First-principles data

Task: estimate the DFT-r2SCAN result for the 20 O atoms (those within 4 Å of the defect) at an O vacancy with one H 2.6 Å away (charge -1; as H on metal; the missing O was bonded to 2 In and 1 Ga; the metals nearest to the vacant site are In at 1.4 Å, In at 1.9 Å, Ga at 2.2 Å, In at 3.4 Å and In at 3.4 Å) in amorphous In-Ga oxide (In:Ga = 2:1) (remark: not checked against measurements; a learned potential made the glass; metals trap two of the electrons, and in HSE06 such forms are almost never as stable as charge +1; without the cell's charged background, about 0.2 eV higher per unit of positive charge).
Answer: mean initial-state O 1s core-level shift (CLS) in binding energy vs. the same atoms without the defect -0.01 eV

Q: What does DFT-r2SCAN give for the 10 O atoms (those within 4 Å of the defect) at an O vacancy (charge 0; the missing O was bonded to 2 In and 1 Ga; nearest metals In at 1.6 Å, Ga at 1.7 Å, In at 2.4 Å, Zn at 3.3 Å and In at 3.6 Å) in amorphous oxide with a metal composition of In:Ga:Zn = 5:1:6 (remark: not checked against measurements; a learned potential made the glass; it may ionize in a larger cell)?
A: The mean initial-state O 1s core-level shift (CLS) in binding energy vs. the same atoms without the defect is -0.06 eV.

Q: What does DFT-r2SCAN give for the 11 non-hydroxyl O atoms (those within 4 Å of the defect) at interstitial H (charge -1; as a hydroxyl; nearest metals Zn at 2.4 Å, Ga at 2.5 Å, Ga at 2.5 Å, Ga at 2.6 Å and Zn at 3.3 Å) in amorphous oxide with a metal composition of In:Ga:Zn = 2:1:3 (remark: not checked against measurements; a learned potential made the glass; metals trap two of the electrons, and in HSE06 such forms are almost never as stable as charge +1; includes a lasting rearrangement of the glass; without the cell's charged background, about 0.2 eV higher per unit of positive charge)?
A: The mean initial-state O 1s core-level shift (CLS) in binding energy vs. the same atoms without the defect is -0.07 eV.

Q: What does DFT-r2SCAN give for the 15 O atoms (those within 4 Å of the defect) at an O vacancy holding one H (charge -1; as H on metal; the missing O was bonded to 1 In, 1 Ga and 2 Zn; nearest metals Zn at 1.3 Å, Ga at 1.9 Å, Zn at 1.9 Å, In at 2.6 Å and Ga at 3.2 Å) in amorphous InGaZnO4 quenched at 3 K/ps (remark: not checked against measurements; a learned potential made the glass; it may ionize in a larger cell; metals trap two of the electrons, and in HSE06 such forms are almost never as stable as charge +1; without the cell's charged background, about 0.2 eV higher per unit of positive charge)?
A: The mean initial-state O 1s core-level shift (CLS) in binding energy vs. the same atoms without the defect is -0.05 eV.

Q: What does DFT-r2SCAN give for the 14 non-hydroxyl O atoms (those within 4 Å of the defect) at interstitial H (charge +1; as a hydroxyl; nearest metals Zn at 2.3 Å, Ga at 2.4 Å, Zn at 2.5 Å, Ga at 2.7 Å and Ga at 3.2 Å) in amorphous Ga-Zn oxide (Ga:Zn = 2:1) (remark: not checked against measurements; a learned potential made the glass; includes a lasting rearrangement of the glass; without the cell's charged background, about 0.2 eV higher per unit of positive charge)?
A: The mean initial-state O 1s core-level shift (CLS) in binding energy vs. the same atoms without the defect is 0.07 eV.

Q: What does DFT-r2SCAN give for the 18 O atoms (those within 4 Å of the defect) at an O vacancy with one H 2.2 Å away (charge -1; as H on metal; the missing O was bonded to 2 In and 2 Ga; the metals nearest to the vacant site are In at 1.5 Å, Zn at 1.7 Å, In at 2.3 Å, Ga at 2.8 Å and Ga at 3.7 Å) in amorphous oxide with a metal composition of In:Ga:Zn = 4:2:3 (remark: not checked against measurements; a learned potential made the glass; metals trap two of the electrons, and in HSE06 such forms are almost never as stable as charge +1; without the cell's charged background, about 0.2 eV higher per unit of positive charge)?
A: The mean initial-state O 1s core-level shift (CLS) in binding energy vs. the same atoms without the defect is 0.06 eV.

Task: estimate the DFT-r2SCAN result for the 10 O atoms (those within 4 Å of the defect) at an O vacancy holding one H (charge +1; as H on metal; the missing O was bonded to 4 In; nearest metals In at 2.1 Å, In at 2.2 Å, In at 2.2 Å, In at 2.4 Å and In at 3.8 Å) in amorphous indium zinc oxide with an atomic In:Zn ratio of 5:1 (remark: not checked against measurements; a learned potential made the glass; includes a lasting rearrangement of the glass; without the cell's charged background, about 0.2 eV higher per unit of positive charge).
Answer: mean initial-state O 1s core-level shift (CLS) in binding energy vs. the same atoms without the defect 0.05 eV

Q: What does DFT-r2SCAN give for the 13 non-hydroxyl O atoms (those within 4 Å of the defect) at interstitial H (charge -1; as a hydroxyl; nearest metals Ga at 2.4 Å, Ga at 2.7 Å, In at 2.8 Å, In at 3.0 Å and Ga at 3.1 Å) in amorphous oxide with a metal composition of In:Ga:Zn = 1:4:1 (remark: not checked against measurements; a learned potential made the glass; metals trap two of the electrons, and in HSE06 such forms are almost never as stable as charge +1; without the cell's charged background, about 0.2 eV higher per unit of positive charge)?
A: The mean initial-state O 1s core-level shift (CLS) in binding energy vs. the same atoms without the defect is -0.12 eV.

Task: estimate the DFT-r2SCAN result for the 17 O atoms (those within 4 Å of the defect) at an O vacancy with one H 2.3 Å away (charge -1; as H on metal; the missing O was bonded to 1 In and 2 Ga; the metals nearest to the vacant site are Ga at 1.7 Å, In at 1.7 Å, Ga at 2.2 Å, Zn at 3.2 Å and In at 3.2 Å) in amorphous oxide with a metal composition of In:Ga:Zn = 2:1:1 (remark: not checked against measurements; a learned potential made the glass; it may ionize in a larger cell; metals trap two of the electrons, and in HSE06 such forms are almost never as stable as charge +1; without the cell's charged background, about 0.2 eV higher per unit of positive charge).
Answer: mean initial-state O 1s core-level shift (CLS) in binding energy vs. the same atoms without the defect -0.01 eV

Q: What does DFT-r2SCAN give for the 13 O atoms (those within 4 Å of the defect) at an O vacancy holding one H (charge -1; as H on metal; the missing O was bonded to 1 Ga and 3 Zn; nearest metals Zn at 1.8 Å, Zn at 1.9 Å, Zn at 1.9 Å, Ga at 2.3 Å and Zn at 3.2 Å) in amorphous Ga-Zn oxide (Ga:Zn = 1:2) (remark: not checked against measurements; a learned potential made the glass; metals trap two of the electrons, and in HSE06 such forms are almost never as stable as charge +1; without the cell's charged background, about 0.2 eV higher per unit of positive charge)?
A: The mean initial-state O 1s core-level shift (CLS) in binding energy vs. the same atoms without the defect is -0.17 eV.

Task: estimate the DFT-r2SCAN result for the 16 O atoms (those within 4 Å of the defect) at an O vacancy holding one H (charge -1; as H on metal; the missing O was bonded to 2 In and 2 Zn; nearest metals In at 1.6 Å, In at 2.0 Å, Zn at 2.1 Å, Zn at 3.2 Å and Zn at 3.5 Å) in amorphous In-Ga-Zn oxide (In:Ga:Zn = 5:1:3) (remark: not checked against measurements; a learned potential made the glass; metals trap two of the electrons, and in HSE06 such forms are almost never as stable as charge +1; without the cell's charged background, about 0.2 eV higher per unit of positive charge).
Answer: mean initial-state O 1s core-level shift (CLS) in binding energy vs. the same atoms without the defect 0.07 eV

Task: estimate the DFT-r2SCAN result for the 12 non-hydroxyl O atoms (those within 4 Å of the defect) at interstitial H (charge -1; as a hydroxyl; nearest metals In at 2.5 Å, In at 2.6 Å, In at 2.8 Å, In at 3.0 Å and In at 3.3 Å) in amorphous indium gallium oxide with an atomic In:Ga ratio of 3:1 (remark: not checked against measurements; a learned potential made the glass; it may ionize in a larger cell; metals trap two of the electrons, and in HSE06 such forms are almost never as stable as charge +1; without the cell's charged background, about 0.2 eV higher per unit of positive charge).
Answer: mean initial-state O 1s core-level shift (CLS) in binding energy vs. the same atoms without the defect -0.01 eV

Task: estimate the DFT-r2SCAN result for the 12 O atoms (those within 4 Å of the defect) at an O vacancy (charge +2; the missing O was bonded to 4 Zn; nearest metals Zn at 1.8 Å, Zn at 2.1 Å, Zn at 2.4 Å, Zn at 2.5 Å and Ga at 3.0 Å) in amorphous gallium zinc oxide with an atomic Ga:Zn ratio of 1:1 (remark: not checked against measurements; a learned potential made the glass; without the cell's charged background, about 0.2 eV higher per unit of positive charge).
Answer: mean initial-state O 1s core-level shift (CLS) in binding energy vs. the same atoms without the defect 0.08 eV

Q: What does DFT-r2SCAN give for the 13 non-hydroxyl O atoms (those within 4 Å of the defect) at interstitial H (charge +1; as a hydroxyl; nearest metals Ga at 2.4 Å, Ga at 2.5 Å, In at 2.5 Å, Ga at 2.6 Å and In at 2.8 Å) in amorphous In-Ga oxide (In:Ga = 1:2) (remark: not checked against measurements; a learned potential made the glass; without the cell's charged background, about 0.2 eV higher per unit of positive charge)?
A: The mean initial-state O 1s core-level shift (CLS) in binding energy vs. the same atoms without the defect is 0.17 eV.

Q: What does DFT-r2SCAN give for the 10 non-hydroxyl O atoms (those within 4 Å of the defect) at interstitial H (charge -1; as a hydroxyl; nearest metals Zn at 2.2 Å, Zn at 2.4 Å, Zn at 2.4 Å, Zn at 2.4 Å and Zn at 2.8 Å) in amorphous gallium zinc oxide with an atomic Ga:Zn ratio of 1:5 (remark: not checked against measurements; a learned potential made the glass; it may ionize in a larger cell; metals trap two of the electrons, and in HSE06 such forms are almost never as stable as charge +1; includes a lasting rearrangement of the glass; without the cell's charged background, about 0.2 eV higher per unit of positive charge)?
A: The mean initial-state O 1s core-level shift (CLS) in binding energy vs. the same atoms without the defect is -0.08 eV.

Q: What does DFT-r2SCAN give for the 14 O atoms (those within 4 Å of the defect) at interstitial H (charge -1; as H on metal; nearest metals Ga at 1.6 Å, Ga at 2.5 Å, Ga at 3.0 Å, Ga at 3.2 Å and Ga at 3.3 Å) in amorphous Ga2O3 (remark: not checked against measurements; a learned potential made the glass; usually not the lowest form at this charge; includes a lasting rearrangement of the glass; without the cell's charged background, about 0.2 eV higher per unit of positive charge)?
A: The mean initial-state O 1s core-level shift (CLS) in binding energy vs. the same atoms without the defect is -0.11 eV.

Task: estimate the DFT-r2SCAN result for the 12 non-hydroxyl O atoms (those within 4 Å of the defect) at interstitial H (charge +1; as a hydroxyl; nearest metals Zn at 2.3 Å, Zn at 2.4 Å, In at 2.6 Å, In at 2.8 Å and In at 2.9 Å) in amorphous indium zinc oxide with an atomic In:Zn ratio of 1:3 (remark: not checked against measurements; a learned potential made the glass; without the cell's charged background, about 0.2 eV higher per unit of positive charge).
Answer: mean initial-state O 1s core-level shift (CLS) in binding energy vs. the same atoms without the defect 0.21 eV

Task: estimate the DFT-r2SCAN result for the 13 O atoms (those within 4 Å of the defect) at an O vacancy holding one H (charge +1; as H on metal; the missing O was bonded to 4 In; nearest metals In at 2.0 Å, In at 2.4 Å, In at 2.5 Å, In at 2.6 Å and In at 3.4 Å) in a-In2O3 (remark: not checked against measurements; a learned potential made the glass; without the cell's charged background, about 0.2 eV higher per unit of positive charge).
Answer: mean initial-state O 1s core-level shift (CLS) in binding energy vs. the same atoms without the defect 0.08 eV

Task: estimate the DFT-r2SCAN result for the 105 O atoms in amorphous In-Ga-Zn oxide (In:Ga:Zn = 10:1:1) (defect-free, quenched sample 5) (remark: not checked against measurements; a learned potential made the glass).
Answer: average initial-state O 1s binding energy shift of the 35 atoms coordinated by 4 In, relative to the average over all O atoms 0.09 eV

Task: estimate the DFT-r2SCAN result for the 11 O atoms (those within 4 Å of the defect) at an O vacancy holding one H (charge +1; as H on metal; the missing O was bonded to 4 Zn; nearest metals Zn at 1.9 Å, Zn at 2.0 Å, Zn at 2.1 Å, Zn at 2.1 Å and Zn at 3.5 Å) in amorphous In-Zn oxide (In:Zn = 1:5) (remark: not checked against measurements; a learned potential made the glass; without the cell's charged background, about 0.2 eV higher per unit of positive charge).
Answer: mean initial-state O 1s core-level shift (CLS) in binding energy vs. the same atoms without the defect 0.18 eV

Q: What does DFT-r2SCAN give for the 13 O atoms (those within 4 Å of the defect) at interstitial H (charge -1; as H on metal; nearest metals In at 1.8 Å, In at 3.1 Å, In at 3.4 Å, In at 3.5 Å and In at 3.5 Å) in amorphous In-Ga-Zn oxide (In:Ga:Zn = 4:1:1) (remark: not checked against measurements; a learned potential made the glass; usually not the lowest form at this charge; without the cell's charged background, about 0.2 eV higher per unit of positive charge)?
A: The mean initial-state O 1s core-level shift (CLS) in binding energy vs. the same atoms without the defect is -0.08 eV.

Q: What does DFT-r2SCAN give for the 14 O atoms (those within 4 Å of the defect) at an O vacancy holding one H (charge +1; as H on metal; the missing O was bonded to 2 Ga and 2 Zn; nearest metals Zn at 1.7 Å, Ga at 1.9 Å, Ga at 2.3 Å, Zn at 2.4 Å and Ga at 3.4 Å) in amorphous oxide with a metal composition of In:Ga:Zn = 1:3:2 (remark: not checked against measurements; a learned potential made the glass; without the cell's charged background, about 0.2 eV higher per unit of positive charge)?
A: The mean initial-state O 1s core-level shift (CLS) in binding energy vs. the same atoms without the defect is 0.11 eV.

Task: estimate the DFT-r2SCAN result for the 14 O atoms (those within 4 Å of the defect) at an O vacancy (charge 0; the missing O was bonded to 1 In and 2 Ga; nearest metals In at 1.4 Å, Ga at 1.5 Å, Ga at 2.5 Å, In at 3.4 Å and Ga at 3.6 Å) in amorphous indium gallium oxide with an atomic In:Ga ratio of 1:5 (remark: not checked against measurements; a learned potential made the glass).
Answer: mean initial-state O 1s core-level shift (CLS) in binding energy vs. the same atoms without the defect -0.07 eV

Q: What does DFT-r2SCAN give for the 10 O atoms (those within 4 Å of the defect) at an O vacancy (charge 0; the missing O was bonded to 2 In and 1 Ga; nearest metals Ga at 1.5 Å, In at 1.7 Å, In at 2.5 Å, Ga at 2.8 Å and Zn at 3.1 Å) in amorphous oxide with a metal composition of In:Ga:Zn = 2:3:1 (remark: not checked against measurements; a learned potential made the glass)?
A: The mean initial-state O 1s core-level shift (CLS) in binding energy vs. the same atoms without the defect is -0.01 eV.